trigonal BaPb2Te3 in No. 164, -0.5% biaxial strain parallel to (0001); GW (G0W0@HSE06); calculated band gap: 1.99 eV
monoclinic Ru3Cu2Al5 in No. 10; PET-OMat-S (machine-learned potential); bulk modulus: 162 GPa
CaRuPb2O6 in R-3, +1.5% uniaxial strain along [1-100]; PET-OMat-S (machine-learned potential); volume: 14.3 Å³/atom
trigonal MnFe2Co4Ni2 in No. 156; PET-OMat-S (machine-learned potential); bulk modulus: 151 GPa
monoclinic Cd6S2SeTe3 in No. 8, -2% biaxial strain parallel to (001); hybrid DFT (HSE06); calculated band gap: 1.21 eV
tetragonal SnSi7 in No. 115; DFT (r2SCAN); lowest optical phonon at the zone centre (negative if imaginary): 83.64 cm⁻¹
monoclinic SbSe2 in No. 12, +3% biaxial strain in (001), no Poisson relaxation; HSE06+D3; calculated band gap: 1.34 eV
cubic Ca8Ir in No. 225; DFT-PBEsol; formation energy: -0.12 eV/atom
orthorhombic NaAgO2 in No. 47; DFT (r2SCAN); calculated band gap: 0.49 eV
NbCoCu4 in F-43m, +1.5% biaxial strain in the (001) plane; r2SCAN+rVV10; energy relative to the unstrained cell: 5.637 meV/atom; mean in-plane stress, positive in tension: 4.830 GPa
orthorhombic CeRuCo in No. 74; DFT-PBEsol (remark: doubtful); lattice constant a: 4.725 Å
cubic cerium dioxide; HSEsol; calculated band gap: 3.70 eV; vs experimental value: band gap 3.2 eV (approximate value)
rhombohedral ZrTi3S8 in No. 166; rVV10; bulk modulus: 39 GPa
trigonal HfZrSi2C4 in No. 156, +4.5% biaxial strain in (0001), no Poisson relaxation; hybrid DFT (HSE06); onset of strong absorption (10 per μm): 1.826 eV; reflectance at 589 nm: 36.86 %; refractive index at 589 nm: 3.570; extinction coefficient at 589 nm: 1.315; refractive index at 193 nm: 2.460; extinction coefficient at 193 nm: 2.459
tetragonal carbon diselenide in No. 136; hybrid DFT (HSE06); calculated smallest direct gap: 2.937 eV
hexagonal chromium titanium aluminum carbide in No. 194, under 5 GPa; DFT (r2SCAN); net magnetic moment: 0.58 μB/atom